1. Sn27Zr4.1In2.7O66.2 glass: r2SCAN+rVV10 (remark: a learned potential made the glass) dens. 6.401 g/cm³, Young's modulus 121 GPa, avg. CN of cations 5.90, bond length averaged over all bonds 2.082 Å, energy of formation -1.96 eV atom⁻¹
2. arsenic-antimony-selenium-sulfur glass (36 at.% As, 28 at.% Sb, 17 at.% Se and 19 at.% S): r2SCAN+rVV10 (remark: a learned potential made the glass) dens. 4.778 g/cm³, Young's modulus 23.3 GPa, mean coordination 2.69, bond length averaged over all bonds 2.549 Å, energy of formation -0.0429 eV atom⁻¹
3. Ti20.6Ta7.9La4.3O67.3 glass: r2SCAN+rVV10 (remark: a learned potential made the glass) dens. 5.509 g/cm³, Young's modulus 110 GPa, avg. CN of cations 5.96, bond length averaged over all bonds 2.044 Å, energy of formation -3.31 eV atom⁻¹
4. amorphous La50Si28Al22 oxide: HSE06 (remark: a learned potential made the glass) calculated E_g including tail states 5.51 eV
5. Al32.8La7.2O60 glass: r2SCAN with HSE06's shift (remark: a learned potential made the glass) index of refraction at 633 nm 1.765
6. Zr16.7Si14.7Hf2O66.7 glass: r2SCAN+rVV10 (remark: a learned potential made the glass) dens. 4.248 g/cm³, Young's modulus 100 GPa, avg. CN of cations 5.21, bond length averaged over all bonds 1.956 Å, energy of formation -3.33 eV atom⁻¹
7. Si23.9P6.1Ge2.3O67.7 glass: r²SCAN (remark: a learned potential made the glass) static dielectric constant ε_0 3.88
8. Al22.7Hf18.6O34.1N24.7 glass: r2SCAN+rVV10 (remark: a learned potential made the glass) dens. 6.732 g/cm³, Young's modulus 167 GPa, avg. CN of cations 5.00, bond length averaged over all bonds 2.003 Å, energy of formation -2.58 eV atom⁻¹
9. amorphous Ga8Se57Te35: r2SCAN+rVV10 (remark: a learned potential made the glass) dens. 4.959 g/cm³, Young's modulus 17.4 GPa, mean coordination 2.28, bond length averaged over all bonds 2.536 Å, energy of formation -0.0377 eV atom⁻¹
10. Si29.6B6.8Mg5.9O22.5N35.2 glass: r2SCAN with HSE06's shift (remark: a learned potential made the glass) calculated optical gap E_opt from Tauc extrapolation 5.03 eV, index of refraction at 633 nm 1.833
11. Al27.2Y12.8O60 glass: r2SCAN with HSE06's shift (remark: a learned potential made the glass) calculated optical gap E_opt from Tauc extrapolation 5.79 eV, index of refraction at 633 nm 1.781
12. Sn21.5In8.3Zr4.9O65.3 glass: r²SCAN (remark: a learned potential made the glass) static dielectric constant ε_0 16.4
13. SiCN:H glass (40 at.% Si, 14 at.% C, 31 at.% N and 15 at.% H, mass density 2.283 g cm⁻³): r2SCAN with HSE06's shift (remark: a learned potential made the glass; this method failed a lab check: refractive index) index of refraction at 633 nm 2.119
14. amorphous In28Hf27Sn24Al21 oxide: r²SCAN (remark: a learned potential made the glass) static dielectric constant ε_0 14.3
15. La21.3Zr9.5Al7.2O61.9 glass: r²SCAN (remark: a learned potential made the glass) static dielectric constant ε_0 21.7
16. Si33.6La1.8O54.3N10.3 glass: r²SCAN (remark: a learned potential made the glass) calculated E_g including tail states 3.92 eV
17. amorphous Sn55Ga25In20 oxide: r²SCAN (remark: a learned potential made the glass) static dielectric constant ε_0 13.7
18. In31.6Si5.1Zn2.8O60.5 glass: r²SCAN (remark: a learned potential made the glass) static dielectric constant ε_0 14.5
19. Si24.2Al8.8Ca5.4O51.2N10.5 glass: r2SCAN with HSE06's shift (remark: a learned potential made the glass) calculated optical gap E_opt from Tauc extrapolation 5.85 eV, index of refraction at 633 nm 1.656
20. Si25.2Na12.6Ca2.8O59.4 glass: r2SCAN with HSE06's shift (remark: a learned potential made the glass) calculated optical gap E_opt from Tauc extrapolation 5.79 eV, index of refraction at 633 nm 1.507
21. amorphous As31Ge6Te56S7: r2SCAN with HSE06's shift (remark: a learned potential made the glass; this method failed a lab check: Tauc gap, between like materials) calculated optical gap E_opt from Tauc extrapolation 0.758 eV
22. arsenic-tellurium glass (18 at.% As and 82 at.% Te): r2SCAN+D3 (remark: a learned potential made the glass) ΔE_f 0.117 eV atom⁻¹
23. Ta26.8Te2O71.1 glass: r2SCAN with HSE06's shift (remark: a learned potential made the glass) calculated optical gap E_opt from Tauc extrapolation 4.50 eV, index of refraction at 633 nm 2.098
24. Hf22.4Al15.5O50.3N11.8 glass: r2SCAN+rVV10 (remark: a learned potential made the glass) dens. 7.548 g/cm³, Young's modulus 157 GPa, avg. CN of cations 5.49, bond length averaged over all bonds 2.025 Å, energy of formation -3.11 eV atom⁻¹